Calculated properties

1. thallium scandium sulfide (TlScS2) (P6_3/mmc): r²SCAN B0 56 GPa
2. Cs3Ag7 intermetallic (Cmmm): r²SCAN B0 31 GPa
3. zirconium nitride (Zr4N) (Cmce): r²SCAN B0 118 GPa
4. Ge1 Te3 Tl3 (P-1): r²SCAN+rVV10 B0 20 GPa
5. strontium vanadium oxide (SrV3O7) (Pmmn): r²SCAN B0 53 GPa
6. chromium titanium oxide (Cr2TiO5) (Cmcm): r²SCAN+U B0 191 GPa
7. cesium lanthanum silver sulfide (CsLa2AgS4) (Cmcm): r²SCAN+rVV10 B0 49 GPa
8. LiP (P21/c): r²SCAN B0 43 GPa
9. NaNbO2 (P63/mmc): r²SCAN+rVV10 B0 167 GPa
10. N2 S1 Th2 (P-3m1): r²SCAN+rVV10 B0 133 GPa
11. Ge1 S2 Sc4 (Cmcm): r²SCAN+rVV10 B0 97 GPa
12. Nb6FeAl intermetallic (Pm-3): r²SCAN B0 170 GPa
13. Na5 O5 Sb1 (C2/m): r²SCAN B0 72 GPa
14. CrRuP (Pnma): r²SCAN B0 189 GPa
15. cadmium tin selenide (Cd2SnSe4) (I-4): r²SCAN+rVV10 B0 35 GPa
16. La6P5 (C2/m): r²SCAN B0 61 GPa
17. sulvanite-type copper vanadium telluride (P-43m): r²SCAN+rVV10 B0 37 GPa
18. CrPd2Cu intermetallic (P4/mmm): r²SCAN B0 159 GPa
19. BaMg2O3 (Cmc21): r²SCAN B0 94 GPa
20. cesium nickel chromium fluoride (CsNiCrF6) (Imma): r²SCAN+U B0 63 GPa
21. scandium hafnium nitride (Sc2HfN2) (R-3m): GGA-PBEsol B0 146 GPa
22. MnCoGa (I4mm): r²SCAN B0 157 GPa
23. GdCdGa intermetallic (P-62m): r²SCAN B0 72 GPa
24. YCu3O4 (Pm-3n): r²SCAN B0 178 GPa